Calculations on Nb2CSn MAX phase with DFT (PBE) yield a N(E) within ~0.2 eV of E_F of 0.416 states/eV per atom.
With AM05, we obtain for LaAl2Ge2 (P-3m1, No. 164) (+1% uniaxial strain along [0001]) a N(E) within ~0.2 eV of E_F of 0.364 states/eV per atom, a ΔE vs. the undeformed cell of 0.675 meV/atom and an axial stress under uniaxial loading (tensile positive) of 0.800 GPa.